* rhombohedral Mo₁₅Se₁₉ (space group R3̄c): DFT (r2SCAN) unscreened plasma energy of free electrons 0.65 eV, least unscreened plasma energy over polarisations 0.51 eV, lowest plasmon 21.01 eV, sunlight absorbed by an opaque piece 63 %, daylight through a 10 nm film 37 %, width of hyperbolic range 0.00 eV